Calculated properties

- bare W(110), reaction Mo(NtBu)2(NMe2)2 → Mo(NtBu)2(NMe2)* + NMe2* (Mo(NtBu)2(NMe2)2 = bis(tert-butylimido)bis(dimethylamido)molybdenum) at a full inhibitor layer of ethanol (bound by EtOH → C2H5O* + ½ H2; 6.7 per nm²), 1.48 nm² cell: r²SCAN+rVV10 (remark: an unconfirmed saddle; the inhibitors move aside, over an unknown barrier) r‡(Mo–N) for the reacting atoms 2.81 Å, r‡(N–W) for the reacting atoms 2.37 Å